Simulation summary

Q: What does v2-sregTM give for a neutral missing yttrium atom in SrMg9Y2 in R-3m (supercell of 48 atoms)?
A: The average DOS within approximately ±0.4 eV of the Fermi level is 0.793 states/eV per atom.